1. Cl-covered Si(100) at 1.7 Cl atoms/nm², starting from the clean p(2×2) buckled-dimer surface, removal of one surface atom as SiCl(g), surface area of 1.18 nm² per cell: HSE06//r²SCAN+rVV10 (remark: not checked against measurements; an upper bound) ΔE_rem (minimum over sites found, any ligands supplied by the surface) 5.94 eV